Calculated properties

compound, space group, system, functional, remark, result
zinc-blende BN, -, "H_{i}, overall spin moment 1 μB when the defect charge is 0, 0 μB when it is -1, metastable arrangement when it is 0", HISS, "from an extrapolated curve; such barriers missed their lab check, and real ones can be far lower", "classical barrier to hole trapping by the defect in charge state -1, from configuration-coordinate curves 1.40 eV"
β-Si3N4, -, "Ge_{Si}-C_{Si} complex, overall spin moment 0 μB when the defect charge is -2, 1 μB when it is -3, metastable arrangement when it is -2", HSE06, "one charge is never the lowest (negative U); one vibration describes it poorly; such barriers missed their lab check, and real ones can be far lower", "electron capture barrier Eb (classical, CCD, initial charge state q = -2) 0.93 eV"
alpha-quartz SiO2, -, "H_{i}-C_{Si} complex, overall spin moment 0 μB when the defect charge is +1, 1 μB when it is 0, metastable arrangement when it is +1", DD-r2SCAN, "it has rearranged away from the named sites; one charge is never the lowest (negative U); one vibration describes it poorly; such barriers missed their lab check, and real ones can be far lower", "classical barrier to hole trapping by the defect in charge state 0, from configuration-coordinate curves 2.47 eV; Marcus hole-capture barrier, q = 0 1.47 eV"
anatase TiO2, I41/amd, "Ni on Ti's site, net spin 1 μB at charge -1 and 2 μB at charge -2", HISS, "a lower electronic state was found; the host also self-traps holes; from an extrapolated curve; such barriers missed their lab check, and real ones can be far lower", "classical barrier to hole trapping by the defect in charge state -2, from configuration-coordinate curves 0.05 eV"
HfO2, Pca21, "N on O's site, on the O site with 3 Hf neighbours at a mean 2.10 Å, net spin 1 μB at charge +4 and 0 μB at charge +3", HISS, "it has rearranged away from the named sites; one charge is never the lowest (negative U); such barriers missed their lab check, and real ones can be far lower", "classical barrier to hole trapping by the defect in charge state +3, from configuration-coordinate curves 0.00 eV; Marcus hole-capture barrier, q = +3 0.00 eV"
Cd1 Te1, -, "Tc_{Cd}, M_tot = 4 μ_B at q = +1, M_tot = 5 μ_B at q = 0", HSE06, "the spin is unsure; such barriers missed their lab check, and real ones can be far lower", "electron capture barrier Eb (classical, CCD, initial charge state q = +1) 0.64 eV"
Ge, -, "N_{Ge}-B_{Ge} complex, M_tot = 2 μ_B at q = -2, M_tot = 1 μ_B at q = -3", HISS, "one charge is never the lowest (negative U); the spin is unsure; it has rearranged away from the named sites; the pair isn't bound at some charges; such barriers missed their lab check, and real ones can be far lower", "electron capture barrier Eb (classical, CCD, initial charge state q = -2) 0.03 eV; Eb (Marcus), electron capture, q = -2 0.00 eV; Marcus hole-capture barrier, q = -3 0.64 eV"
4H-SiC, "P63mc, No. 186", "Zn_{Si}, at the h site of Si, total magnetic moment 3 μ_B for q = +1 and 2 μ_B for q = 0", HSE06, "the spin is unsure; such barriers missed their lab check, and real ones can be far lower", "classical barrier to hole trapping by the defect in charge state 0, from configuration-coordinate curves 0.00 eV; Marcus hole-capture barrier, q = 0 0.01 eV"
O1 Zn1, -, "V_{O}-Ag_{Zn} complex, M_tot = 1 μ_B at q = 0, M_tot = 0 μ_B at q = -1", r²SCAN, "one charge is never the lowest (negative U); such barriers missed their lab check, and real ones can be far lower", "electron capture barrier Eb (classical, CCD, initial charge state q = 0) 0.00 eV; Eb (Marcus), electron capture, q = 0 0.00 eV; Marcus hole-capture barrier, q = -1 0.01 eV"
bixbyite In2O3, "Ia-3, No. 206", "Pd_{In}, In site, CN = 6 (O), d_avg = 2.18 Å, M = 0 μB (q = +1), 1 μB (q = 0)", r²SCAN, "one charge would lose its carrier to a band; such barriers missed their lab check, and real ones can be far lower", "electron capture barrier Eb (classical, CCD, initial charge state q = +1) 0.31 eV"
monoclinic Ga2O3, -, "V_{Ga}-N_{O} complex, Ga site with 4 O neighbours at a mean 1.84 Å and O site with 3 Ga neighbours at a mean 1.87 Å, magnetic moment 0 μ_B at q = +2 and 1 μ_B at q = +1", HSE06, "one charge is never the lowest (negative U); the same atoms are lower as another defect; it has rearranged away from the named sites; the host also self-traps holes; such barriers missed their lab check, and real ones can be far lower", "classical barrier to hole trapping by the defect in charge state +1, from configuration-coordinate curves 0.18 eV; Marcus hole-capture barrier, q = +1 0.15 eV"
Hf1 O4 Zr1, "Pc, No. 7", "V_{O}-La_{Zr} complex, on the O sublattice with 1 Hf and 2 Zr neighbours, average bond length 2.11 Å, total magnetization 1 μB for q = -2 and 0 μB for q = -3", r²SCAN, "one charge is never the lowest (negative U); such barriers missed their lab check, and real ones can be far lower", "electron capture barrier Eb (classical, CCD, initial charge state q = -2) 0.14 eV; Eb (Marcus), electron capture, q = -2 0.14 eV"
Ga1 P1, -, "Rh_{Ga}, M_tot = 3 μ_B at q = -1, M_tot = 2 μ_B at q = -2", HISS, "from an extrapolated curve; such barriers missed their lab check, and real ones can be far lower", "electron capture barrier Eb (classical, CCD, initial charge state q = -1) 0.11 eV"
Si, -, "C_{i}-Zn_{Si} complex, overall spin moment 0 μB when the defect charge is 0, 1 μB when it is -1, metastable arrangement when it is 0", HSE06, "the same atoms are lower as another defect; such barriers missed their lab check, and real ones can be far lower", "electron capture barrier Eb (classical, CCD, initial charge state q = 0) 1.09 eV; Eb (Marcus), electron capture, q = 0 0.94 eV; Marcus hole-capture barrier, q = -1 0.86 eV"
diamond (C), -, "V_{C}-O_{C} complex, M_tot = 2 μ_B at q = 0, M_tot = 3 μ_B at q = -1", r²SCAN, "a lower electronic state was found; the spin is unsure; the carrier changes its orbital on the way; from an extrapolated curve; such barriers missed their lab check, and real ones can be far lower", "classical barrier to hole trapping by the defect in charge state -1, from configuration-coordinate curves 0.37 eV"
Al1 N1, -, "Tc_{Al}, overall spin moment 0 μB when the defect charge is 0, 1 μB when it is -1, metastable arrangement when it is -1", r²SCAN, "such barriers missed their lab check, and real ones can be far lower", "electron capture barrier Eb (classical, CCD, initial charge state q = 0) 0.07 eV; Eb (Marcus), electron capture, q = 0 0.06 eV"
alpha-Al2O3, -, "Tc_{Al}, M_tot = 2 μ_B at q = +2, M_tot = 3 μ_B at q = +1", r²SCAN, "such barriers missed their lab check, and real ones can be far lower", "classical barrier to hole trapping by the defect in charge state +1, from configuration-coordinate curves 0.05 eV; Marcus hole-capture barrier, q = +1 0.06 eV"
Ga1 In1 O4 Zn1, "P2/m, No. 10", "H_{i}-V_{In} complex, cation-ordered structure, In site coordinated by 6 O, average distance 2.19 Å, total magnetic moment 1 μB for q = -1 and 0 μB for q = -2", HSE06, "such barriers missed their lab check, and real ones can be far lower", "electron capture barrier Eb (classical, CCD, initial charge state q = -1) 0.06 eV"
wurtzite BeO, -, "B_{Be}, M_tot = 0 μ_B at q = +1, M_tot = 1 μ_B at q = 0", HISS, "one charge is never the lowest (negative U); one vibration describes it poorly; from an extrapolated curve; such barriers missed their lab check, and real ones can be far lower", "electron capture barrier Eb (classical, CCD, initial charge state q = +1) 0.40 eV; Eb (Marcus), electron capture, q = +1 0.24 eV; Marcus hole-capture barrier, q = 0 1.50 eV"
sphalerite (ZnS), -, "H_{i}, M_tot = 0 μ_B at q = +1, M_tot = 1 μ_B at q = 0", r²SCAN, "a lower electronic state was found; one charge is never the lowest (negative U); one vibration describes it poorly; from an extrapolated curve; such barriers missed their lab check, and real ones can be far lower", "electron capture barrier Eb (classical, CCD, initial charge state q = +1) 0.26 eV; Eb (Marcus), electron capture, q = +1 0.30 eV; Marcus hole-capture barrier, q = 0 0.00 eV"
wurtzite GaN, P63mc, "P on N's site next to interstitial F, net spin 0 μB at charge +1 and 1 μB at charge 0", DD-r2SCAN, "one charge is never the lowest (negative U); one vibration describes it poorly; such barriers missed their lab check, and real ones can be far lower", "electron capture barrier Eb (classical, CCD, initial charge state q = +1) 0.04 eV; Eb (Marcus), electron capture, q = +1 0.00 eV; classical barrier to hole trapping by the defect in charge state 0, from configuration-coordinate curves 0.05 eV; Marcus hole-capture barrier, q = 0 0.00 eV"
cubic Y2O3, -, "Sc_{Y}, Y site, CN = 6 (O), d_avg = 2.28 Å, M = 0 μB (q = 0), 1 μB (q = -1)", r²SCAN, "from an extrapolated curve; such barriers missed their lab check, and real ones can be far lower", "electron capture barrier Eb (classical, CCD, initial charge state q = 0) 0.28 eV; Eb (Marcus), electron capture, q = 0 0.29 eV"
2H-WSe2, "P63/mmc, No. 194", "Re_{W}, M_tot = 1 μ_B at q = 0, M_tot = 0 μ_B at q = -1", DD-r2SCAN, "such barriers missed their lab check, and real ones can be far lower", "electron capture barrier Eb (classical, CCD, initial charge state q = 0) 0.02 eV; Eb (Marcus), electron capture, q = 0 0.02 eV; Marcus hole-capture barrier, q = -1 2.37 eV"
Ga1 Sb1, -, "V_{Ga}, M_tot = 1 μ_B at q = -2, M_tot = 0 μ_B at q = -3", r²SCAN, "depends on the cell's size; from an extrapolated curve; such barriers missed their lab check, and real ones can be far lower", "classical barrier to hole trapping by the defect in charge state -3, from configuration-coordinate curves 1.13 eV"
monoclinic ZrO2, "P21/c, No. 14", "N_{O}, at the O site with 3 Zr neighbors (average distance 2.09 Å), spin moment 1 μB in the +4 charge state and 0 μB in the +3 charge state, with the +4 charge state in a metastable structure", DD-r2SCAN, "it has rearranged away from the named sites; one charge is never the lowest (negative U); the spin is unsure; the host also self-traps holes; such barriers missed their lab check, and real ones can be far lower", "classical barrier to hole trapping by the defect in charge state +3, from configuration-coordinate curves 0.04 eV; Marcus hole-capture barrier, q = +3 0.04 eV"
hexagonal La2O3, "P-3m1, No. 164", "substitutional vanadium impurity at the lanthanum site, M_tot = 2 μ_B at q = 0, M_tot = 3 μ_B at q = -1", r²SCAN, "one vibration describes it poorly; from an extrapolated curve; such barriers missed their lab check, and real ones can be far lower", "electron capture barrier Eb (classical, CCD, initial charge state q = 0) 0.18 eV; Eb (Marcus), electron capture, q = 0 0.19 eV"